Simulation summary

Compound	Space group	Theory	Bulk elastic modulus [GPa]
WSiC2	P-4m2, No. 115	PET-OMAD-S (machine-learned potential)	233